* Sc8O5N (space group P4/mmm), spin-orbit: if heavy: anisotropic Eliashberg theory in r²SCAN anisotropic Migdal–Eliashberg critical temperature T_c (r²SCAN, SOC-corrected where applicable) 9.4 K